CaHfO6PbTi [No. 6] by HSE06 -> calculated band gap 4.30 eV
ordered GaTe0.25Se0.75 [No. 156], silicon dopant on a gallium site (Si_{Ga}) (site 1 of 4), x_Si = 25% by PBE+D3(BJ) -> lattice constant a 3.910 Å, lattice constant c 15.51 Å, mean distance from the doped site to its 4 nearest neighbours 2.421 Å, change in volume per atom -0.496 %
AlGaLa, thin (100)-oriented layer, ≈13-Å-thick layer with the outermost Al substituted by In, indices in the ordered crystal's lattice basis by GGA-PBE -> density of states within about 0.2 eV of the Fermi level 0.960 states/eV per atom
CGe2Si3 [No. 156], phosphorus dopant on a germanium site (P_{Ge}) (site 2 of 2), x_P = 25% by GGA-PBEsol -> lattice constant a 3.594 Å, lattice constant c 9.011 Å, mean distance from the doped site to its 4 nearest neighbours 2.283 Å, change in volume per atom -3.759 %
3R-MoSSe [R3m], sheet, 1 layer by MACE-MPA-0 (machine-learned potential) (remark: doubtful: it includes the strain energy of another functional's geometry) -> formation energy -0.76 eV per atom
TaW2Mo3 [Cmm2] by GGA-PBEsol -> density of states within about 0.2 eV of the Fermi level 0.469 states/eV per atom
BiTeI, Si substituting for Bi in a sheet, under +0.75% of biaxial strain in its plane, 14.3% Si by PBE+D3(BJ) (remark: doubtful) -> electron affinity 4.84 eV
(11-20)-oriented AlAsInSb surface [No. 160], slab thickness = 8.7 Å by HSEsol -> calculated smallest direct gap 1.628 eV
Al2As2GaSb [No. 156] by PET-MAD-S 1.6 (machine-learned potential) -> formation energy -0.40 eV per atom
SnZnSe2 [R3m], sheet, 2 layers by revPBE+D3(BJ) (remark: doubtful) -> ionization potential 4.47 eV
(1 1 0)-oriented Al2GaP4Sc surface [No. 123], slab thickness = 12.9 Å by r²SCAN -> mean distance to the nearest neighbour 2.494 Å, distance between the film's outermost nuclei 10.71 Å, shortest distance between two atoms 2.425 Å
GaO4TlZn [No. 160], neutral oxygen vacancy (V_{O}) (next to 1 Zn), 28-atom simulation cell by GGA-PBEsol -> largest shift of a host atom 0.675 Å